{"compound": "LaLuZrGa2", "space_group": "I-4m2", "method": "PET-OMat-S (machine-learned potential)", "minimum optical phonon frequency ω_min at the Γ point (imaginary modes negative) [cm⁻¹]": 61.58}